Computed values

## vapor-phase abstraction reaction of TiCl$_4$ with hydrogen atoms producing TiCl$_3$ and HCl
PW6B95-D3(BJ)//ωB97X-D3(BJ) results
remark: the same calculation in ωB97M-V missed its lab check on activation energies
298 K activation enthalpy for the doublet channel measured from the separated-reactant asymptote: 22.3 kJ/mol

## gaseous AlH3(C2H4), name: (ethylene)trihydridoaluminium
ωB97M-V without VV10//ωB97X-D3(BJ) results
remark: not checked against measurements
isotropic static electronic polarizability: 8.91 Å3

## Al–Mn pair (neutral atoms, isolated), lowest-energy state found, with respect to the isolated atoms
scalar-relativistic CCSD(T) results
remark: not checked against measurements
interaction energy at a separation of 1.2 Å: 26.03 eV
interaction energy at a separation of 1.3 Å: 17.30 eV
interaction energy at a separation of 1.4 Å: 11.74 eV
interaction energy at a separation of 1.5 Å: 8.066 eV
interaction energy at a separation of 1.6 Å: 5.559 eV
interaction energy at a separation of 1.8 Å: 2.615 eV

## amorphous Ga-Zn-O with Ga:Zn = 1:5, Zn atom (bonded to 5 O at 1.92 to 2.30 Å), undefected host, quenched structure no. 1
r2SCAN results
remark: such values missed their lab check; a learned potential made the glass
⁶⁷Zn quadrupolar coupling constant C_Q: -18.2 MHz
quadrupolar asymmetry: 0.75